First-principles data

HSE06 (relaxed in HSE06) run on self-trapped holes (a peroxide at charge +2) in amorphous InGaZnO4 of low density (5.53 g/cm³), on atoms within a few Å of an O site at the top of the valence band, originally bonded to Ga at 1.95 Å, Zn at 1.97 Å, Zn at 2.04 Å, Zn at 2.08 Å, Fermi level at the conduction band minimum, against the perfect film (remark: a learned potential made the glass; not checked against measurements, and a related check on crystals missed; one site in one model) finished: E_f (q = +2) = 3.17 eV